DFT results

- alpha-cristobalite germanium dioxide (P4₁2₁2), -2.4% axial strain along [110] at fixed cross-section: DFT-PBEsol energy relative to the unstrained cell 0.903 meV/atom, uniaxial stress, positive in tension -0.803 GPa
- Ti2TaOs (P4/mmm): MS1 (remark: doubtful: it includes the strain energy of another functional's geometry) formation energy -0.3 eV per atom
- ordered PbZr₀.₅Ti₀.₅O₃ (Pmm2), ε_biax = -0.75% in the (001) plane: DFT (LDA) (remark: doubtful) hole mass (harmonic mean over directions) 0.484 m_e
- Co₂TaMg (Fm3̄m), in the MgZrCo₂ lattice: DFT-r2SCAN elastic Debye temperature 407.2 K